Computed values

formula  system  functional  nearest-neighbor distance from the molecule's C to surface Mo [Å]  nearest-neighbor distance from the molecule's N to surface Mo [Å]  greatest lengthening of any carbon–carbon bond in the molecule upon adsorption [%]  q_Bader of the adsorbed molecule [e]
clean molybdenum (110) surface  aniline adsorbed, supercell area of 1.12 nm²  r2SCAN+rVV10  2.20  2.30  5  -0.97